First-principles data

Q: What does harmonic transition-state theory on r²SCAN+rVV10//rev-vdW-DF2 give for the reaction Mo((CH3)3CN)(N(CH3)2)* → Mo((CH3)3CN)* + N(CH3)2* on Si-terminated hexagonal MoSi2(10-11) (remark: the same calculation in rev-vdW-DF2 missed its lab check on barriers; the surface itself rearranges; no saddle, and the path may rise further)?
A: The log10 k_fwd (s⁻¹) at 200 °C is 3.7, the log10 k_fwd (s⁻¹) at 300 °C is 5.6, the log10 k_fwd (s⁻¹) at 400 °C is 6.9 and the log₁₀(k_−1/s⁻¹), reverse step, per site with θ = 1 for each reacting adsorbate, T = 300 °C is 0.3.